| formula | symmetry | system | theory | remark | result | experiment |
|---|---|---|---|---|---|---|
| Mg1 Te2 Zn1 | No. 160 | - | PW91 | doubtful: it includes the strain energy of another functional's geometry | formation energy -0.66 eV/atom | - |
| Cd4 Hg2 S5 Se1 | No. 8 | point defect Cl_S (site 1 of 5), site fraction 1/15 | r2SCAN | - | calculated widest gap near the Fermi level 0.739 eV; calculated gap between filled and empty levels 0.000 eV | - |
| NaCl-type ErP | - | - | PBEsol+U | - | largest spin moment on one atom 2.804 μB | ordered moment = 5.7 μB (for Er) |
| ZrCu2Cd | Fm-3m | (110) surface, 6.8 Å film | PBE | - | density of states within about 0.2 eV of the Fermi level 0.857 states/eV per atom | - |
| Cd1 Ni4 O8 Zn1 | No. 82 | - | PET-OMat-S (machine-learned potential) | - | shear modulus (Hill average) 46.83 GPa; Young's modulus (Hill average) 125.8 GPa; highest zone-centre vibration of the computed cell 664.0 cm⁻¹; energy of mixing from Ni2ZnO4 and Ni2CdO4 in the I41/a structure 12.88 meV/atom; Poisson's ratio (Hill average) 0.343; longitudinal speed of sound in a polycrystal 5.762 km/s | - |
| Sn3PbO4 | - | neutral Pb vacancy in a sheet, 32-atom cell, from the pure elements | PBE+D3(BJ) | doubtful: it includes the strain energy of another functional's geometry | formation energy 2.76 eV | - |
| alpha-Zr | P63/mmc | neutral C interstitial, 36-atom cell, from the pure elements | LDA | doubtful: it includes the strain energy of another functional's geometry | formation energy -1.81 eV | - |
| Gd1 N1(001) | No. 225 | 15.0 Å thick | PBE | - | mean distance to the nearest neighbour 2.406 Å; distance between the film's outermost nuclei 12.34 Å; shortest distance between two atoms 2.358 Å | - |
| zinc-blende GaSb | F-43m | (110) surface, 13.2 Å film | PBE | - | mean distance to the nearest neighbour 2.681 Å; distance between the film's outermost nuclei 11.54 Å; shortest distance between two atoms 2.665 Å | - |
| Cd3 O4 Zn1 | No. 215 | - | WC | - | formation energy -1.17 eV/atom | - |
| C1 N2 Nb3(010) | No. 71 | 6.6 Å thick | optB88-vdW | - | calculated band gap 0.00 eV | - |
| Fe1 Pt1 Si2(001) | No. 4 | 14.1 Å thick | rev-vdW-DF2 | doubtful | work function 5.12 eV | - |
| GaAlSb2 | R3m | (11-20) surface, 4.4 Å film | PBE | - | mean distance to the nearest neighbour 2.639 Å; distance between the film's outermost nuclei 2.784 Å; shortest distance between two atoms 2.636 Å | - |
| cubic PbF2(111) | - | 3.4 Å thick | LDA | doubtful: it includes the strain energy of another functional's geometry | surface energy 0.47 J/m2 | - |
| AgBiOCl2 | Cmcm | sheet, 2 layers | PET-MAD-S 1.6+D3(BJ) (machine-learned potential) | - | cleavage energy 0.92 J/m2 | - |
| CrFeSb2 | P-3m1 | - | PBEsol | - | density of states within about 0.2 eV of the Fermi level 0.785 states/eV per atom; mean Fermi velocity 3.085 10⁵ m/s; spin polarisation near the Fermi level 53.76 %; largest spin moment on one atom 2.624 μB | - |
| Cr2 Ge1 Si1 Te6 | No. 146 | nanosheet, 2-layer | PBE+D3(BJ) | - | largest spin moment on one atom 3.025 μB | - |
| B3 BeSe | - | neutral point defect V_Se, 54-atom supercell | PBE+D3(BJ) | - | calculated widest gap near the Fermi level 2.335 eV; calculated gap between filled and empty levels 2.335 eV | undoped BeSe (F-43m): band gap = 4.2 eV |
| B2AsSb | R3m | (11-20) surface, 5.3 Å film | LDA | - | surface energy 1.54 J/m2 | - |
| Ge1 Se2 | No. 15 | - | r2SCAN | - | calculated band gap 1.33 eV | Ge1 Se2 (amorphous): optical gap = 2.2 eV (optical absorption) |
| C1 N1 Nb1 W1(010) | No. 8 | 4.4 Å thick | LDA | - | surface energy 3.78 J/m2 | - |
| B1 La1 N1 Ni1 | No. 129 | - | PBEsol | doubtful: it includes the strain energy of another functional's geometry | formation energy -1.12 eV/atom | - |
| La2GaAl2As | Imm2 | (010) surface, 6.5 Å film | r2SCAN | - | work function 3.21 eV | - |
| C3 Ga3 Sc1(11-20) | No. 187 | 5.1 Å thick | PET-MAD-S 1.6 (machine-learned potential) | - | surface energy 0.85 J/m2 | - |
| Co1 Pt3 Si4 | No. 6 | neutral point defect Si_i, 32-atom supercell, referenced to the pure elements | SevenNet-0 (machine-learned potential) | - | formation energy 1.78 eV | - |
| ferroelectric orthorhombic HfO2 | - | point defect P_O (3-fold site), site fraction 1/16 | HSE06@PBE | - | calculated widest gap near the Fermi level 2.046 eV; calculated gap between filled and empty levels 1.697 eV; net spin moment of the cell 1 μB; largest spin moment on one atom 0.268 μB | undoped HfO2 (phase not stated): band gap = 5.65 eV (300 K) |
| SnSi3 | R3m | (11-20) surface, 10.2 Å film, hydrogen-capped | LDA | - | ionization energy 4.73 eV | - |
| cubic Mg2Ge | - | neutral point defect V_Mg, 24-site supercell, μ_Ge at the Ge-rich limit | WC | doubtful | formation energy 1.34 eV | - |
| Al3 In1(100) | No. 139 | 4.2 Å thick | PBE | - | work function 4.30 eV | - |
| Al1 As5 Ga3 In2 P1 | No. 1 | - | PBE+D3 | doubtful: it includes the strain energy of another functional's geometry | energy of mixing from In2Ga3AlAs6 and In2Ga3AlP6 in the C2 structure 2.167 meV/atom | - |
| Ga1 In3 N6 Sc2 | No. 8 | - | PBEsol | - | mean electron effective mass 0.28 m_e | - |
| Cu | Fm-3m | (001) surface, 10.9 Å film | PBE+D3(BJ) | - | work function 4.59 eV | work function = 4.6 eV (single crystal, (001) face) |